DFT results

Crystal & Symmetry & Functional & Formation energy per atom [eV atom⁻¹] \\
\hline
monoclinic Y$_{2}$LaP$_{3}$ & C2/m, monoclinic & r²SCAN+rVV10 & -1.84 \\